First-principles data

| compound | symmetry | method | result |
|---|---|---|---|
| monoclinic Rh<sub>4</sub>Ni<sub>3</sub>Cr<sub>2</sub> | No. 12 | DFT-r2SCAN | calculated energy band gap 0.00 eV |
| Ni2PdGa2 | P4/mbm | DFT-r2SCAN | optical absorption per unit volume of a small spherical particle in water between 400 and 700 nm 21 μm²/μm³; optical absorption per unit volume of a small spherical particle in water between 700 and 1350 nm 6.0 μm²/μm³ |
| SrCaCuGa | Amm2 | DFT-r2SCAN | real dielectric function ε<sub>1</sub>(633 nm) -7.8; ε<sub>2</sub> at 633 nm 9.9 |
| cubic PdRhMnSc | No. 216 | DFT-r2SCAN | interband ε<sub>2</sub> at 0.5 eV 74; interband ε<sub>2</sub> at 0.75 eV 48; interband ε<sub>2</sub> at 1 eV 30; interband ε<sub>2</sub> at 1.25 eV 21; interband ε<sub>2</sub> at 1.5 eV 20; interband ε<sub>2</sub> at 2 eV 13 |